Simulation summary

[DFT-PBEsol] Ni3GeS4 (I-42m), substitutional antimony on the nickel site (site 1 of 2), sublattice concentration 1/12: mean density of states in a window of roughly ±0.4 eV centred on EF = 0.698 states/eV per atom